Computed values

With PET-OMat-S (machine-learned potential), we obtain for gallium aluminum bismuth arsenide (Ga2Al2Bi3As) (Fmm2, no. 42) a K_0 of 42 GPa.

With DFT (LDA), we obtain for a sheet of HfZrSSe3 (Pm, no. 6) (1 layer) an EA of 5.42 eV.